Task: estimate the HSE06 result for Y2W3O12 (yttrium tungstate) (C2/c).
Answer: computed band-gap energy 5.25 eV

Task: estimate the optB86b-vdW result for LuTiO3Br (C2/m).
Answer: computed band-gap energy 2.69 eV

Q: What does HSE06 give for Ba3SeS2 (P-3m1)?
A: The computed band-gap energy is 2.96 eV.

Task: estimate the r2SCAN+U result for MgNiF6 (P312).
Answer: computed band-gap energy 2.25 eV

Q: What does HSE06+D3 give for double perovskite Ba2ScNbO6?
A: The computed band-gap energy is 4.34 eV.

Q: What does HSE06 give for SrMgSi (Pnma)?
A: The computed band-gap energy is 0.33 eV.

Task: estimate the r²SCAN result for RaIrSb (P213).
Answer: computed band-gap energy 0.00 eV

Task: estimate the r2SCAN+rVV10 result for OsAsP (Pmn21).
Answer: computed band-gap energy 0.88 eV

Task: estimate the HSE06 result for Th2AsO3 (C2/m).
Answer: computed band-gap energy 1.36 eV

Q: What does r²SCAN give for Ti3MoRe (R3m)?
A: The computed band-gap energy is 0.00 eV.

Q: What does r²SCAN give for LiPt8Ga16 (Fm-3m)?
A: The computed band-gap energy is 0.00 eV.

Task: estimate the HSE06 result for CaSnAsBr3 (P3m1).
Answer: computed band-gap energy 2.01 eV

Task: estimate the HSE06 result for KGaSbH (Pmn21).
Answer: computed band-gap energy 1.56 eV

Task: estimate the HSE06 result for Ba3HBr5 (Amm2).
Answer: computed band-gap energy 4.31 eV

Q: What does r²SCAN give for ScMgZr2 (P3m1)?
A: The computed band-gap energy is 0.00 eV.

Task: estimate the HSE06 result for Y2CTe (R-3m).
Answer: computed band-gap energy 0.00 eV

Q: What does HSE06 give for ZrNb2O6F2 (Cmm2)?
A: The computed band-gap energy is 3.78 eV.

Task: estimate the r²SCAN result for SnMoO4 (I41/a).
Answer: computed band-gap energy 1.79 eV

Task: estimate the HSE06 result for Ba3CaTi4O12 (P4mm).
Answer: computed band-gap energy 3.42 eV

Q: What does HSE06 give for YIO4 (Pc)?
A: The computed band-gap energy is 3.90 eV.

Task: estimate the HSE06 result for Y2Br3 (C2/m).
Answer: computed band-gap energy 1.17 eV

Q: What does an optimally tuned hybrid with spin-orbit coupling give for ordered GeI0.5Cl3.5 (Cm)?
A: The computed band-gap energy is 5.61 eV.

Task: estimate the r²SCAN result for BiCuTe2 (P3m1).
Answer: computed band-gap energy 0.73 eV

Q: What does HSE06 give for Be4WO7 (F-43m)?
A: The computed band-gap energy is 4.14 eV.